First-principles data

Crystal  Symmetry  Functional  Result
Rb4AuBrCl2  I4/mmm  r²SCAN+rVV10  Cl 3p PDOS per atom integrated over occupied states 5.8; occupied Cl 3p band center relative to the valence band maximum -1.63 eV
scandium hafnium boride (Sc$_{2}$HfB$_{6}$)  P6/mmm, No. 191  DFT (r2SCAN)  width of the hyperbolic frequency range 0.00 eV; mean interband ε″ (800–2500 nm) 8.5